P-4m2 InGaP2(112) [zincblende (110)] on I41/amd TiO2(112)
functional: r²SCAN+rVV10 with HSE06 band edges
valence band offset (InGaP2 relative to TiO2): 2.41 eV
conduction band offset (InGaP2 relative to TiO2): 0.60 eV

PtRu/a-HfSiO4
functional: r²SCAN with HSE06 band edges
remark: a learned potential made the glass; doubtful
Schottky barrier Φp: 3.63 eV

Co2Al9 (101)/WS2 (0001)
functional: r²SCAN+rVV10 with HSE06 band edges
remark: this method failed a lab check: a barrier's change between two metals on one substrate
Schottky barrier Φn: 0.47 eV
Schottky barrier Φp: 1.04 eV

crystalline Be/a-ZrO2, with 7 O/nm² at the interface
functional: r2SCAN
remark: a learned potential made the glass; this method failed its lab check
WF_eff: 3.432 eV

Ti3B4 (001)/CaPtO3 (011) junction
functional: r²SCAN+rVV10
shortest film–substrate distance: 1.77 Å
interfacial dipole: -1.53 eV

In0.0625Ga0.9375As0.875Sb0.125/AlxGa1−xAs (x = 0.125) on a (001) GaAs substrate
functional: HSE06+SOC
conduction band offset (Al0.125Ga0.875As relative to In0.0625Ga0.9375As0.875Sb0.125): 0.146 eV
valence band offset (In0.0625Ga0.9375As0.875Sb0.125 relative to Al0.125Ga0.875As): 0.318 eV
calculated Eg(In0.0625Ga0.9375As0.875Sb0.125): 0.975 eV
calculated Eg(Al0.125Ga0.875As): 1.439 eV

P-3m1 Ta2C(10-10) on P63mc AlN(10-10)
functional: r²SCAN+rVV10
shortest film–substrate distance: 2.00 Å
interfacial dipole: 0.54 eV

R-3m PdCoO2(0001) on Fm-3m Rb2TeCl6(111)
functional: r²SCAN+rVV10 with HSE06 band edges
remark: this method failed a lab check: a barrier's change between two metals on one substrate
Schottky barrier Φn: 1.33 eV
Schottky barrier Φp: 1.75 eV

Zr dopant on the interfacial Ni site of the NiSi(001)/Si(001) contact, 1.12×10¹⁴/cm²
functional: r2SCAN
remark: another sort of site lies lower; the contact is strongly strained; an idealized interface; this method failed its lab check
impurity segregation energy (interface minus bulk NiSi): -2.51 eV

AlxGa1−xSb (x = 0.1875)/In0.0625Al0.625Ga0.3125Sb on a (001) Al0.1875Ga0.8125Sb substrate
functional: HSE06+SOC
conduction band offset (In0.0625Al0.625Ga0.3125Sb relative to Al0.1875Ga0.8125Sb): 0.324 eV
valence band offset (Al0.1875Ga0.8125Sb relative to In0.0625Al0.625Ga0.3125Sb): 0.166 eV
calculated Eg(Al0.1875Ga0.8125Sb): 0.791 eV
calculated Eg(In0.0625Al0.625Ga0.3125Sb): 1.282 eV

Ni3Sn4 (001)/KH (100) junction
functional: r²SCAN+rVV10
remark: this method failed a lab check: work of separation
interface separation energy: 0.62 J/m2

NbB/H-terminated diamond (111) contact
functional: r²SCAN with HSE06 band edges
remark: this method failed its lab check
Schottky barrier Φn: 3.92 eV
Schottky barrier Φp: 1.38 eV

YPt3/AlGaN2 (000-1) contact
functional: r²SCAN with HSE06 band edges
remark: this method failed its lab check
Schottky barrier Φn: 2.21 eV
Schottky barrier Φp: 1.97 eV

Li/AlGaSb2 (001) contact
functional: r²SCAN with HSE06 band edges
remark: this method failed a lab check: a barrier's change between two contacts on one III–V crystal; this method failed a lab check: a barrier's change between two nitrides or other such compounds on Si or Ge
Schottky barrier Φn: -0.09 eV
Schottky barrier Φp: 0.94 eV

La2SiO5 (010)/ε-GaSe (0001) junction
functional: r²SCAN+rVV10
interface separation energy: 0.33 J/m2
shortest film–substrate distance: 2.82 Å
interfacial dipole: 0.07 eV

ZnSe (110)/AlP (110) interface
functional: r²SCAN+rVV10
remark: this method missed its lab check
conduction band offset (ZnSe relative to AlP): -0.04 eV

hexagonal CuI (10-10)/PtS2 (0001) junction
functional: r²SCAN+rVV10
interface separation energy: 0.18 J/m2
shortest film–substrate distance: 2.22 Å
interfacial dipole: 0.04 eV

interstitial hydrogen impurity at the interface between Pt(001) and GaAs(001), 1.56×10¹⁴/cm²
functional: r2SCAN
remark: an idealized interface; this method failed its lab check on Si and Ge
electron Schottky barrier height: 0.58 eV
p-type SBH: 0.38 eV

Ta3Pd/a-ZrO2
functional: r2SCAN
remark: a learned potential made the glass
separated-electrode WF: 4.005 eV
rigid work of separation: 3.126 J/m2

Re (0001)/SiO2 (0001) (quartz type) interface
functional: r²SCAN+rVV10
remark: this method failed a lab check: a work of adhesion's change between two substrates
work of interfacial separation per unit area: 0.34 J/m2
metal–substrate work of adhesion Wa (not exceeding 2σ_metal): 0.34 J/m2
equilibrium contact angle: 153 °

ScCu2Ga/6H-SiC (000-1) contact
functional: r2SCAN
specific interface energy γi: 0.93 J/m2

gallium substituted for germanium or silicon at the interface of Si0.5Ge0.5 grown on Si(110), 0.6×10¹⁴/cm²
functional: r2SCAN
remark: the alloy is an ordered stand-in
interface segregation energy E_seg with respect to bulk Si: -0.22 eV
impurity segregation energy (interface minus bulk Si0.5Ge0.5): 0.03 eV

WIr/c-BN (001) contact
functional: r2SCAN
specific interface energy γi: 4.17 J/m2

LaSb (100)/monoclinic HfO2 (11-1)
functional: r²SCAN+rVV10 with HSE06 band edges
remark: this method failed a lab check: a barrier's change between two metals on one substrate
Schottky barrier Φn: 1.66 eV
Schottky barrier Φp: 4.01 eV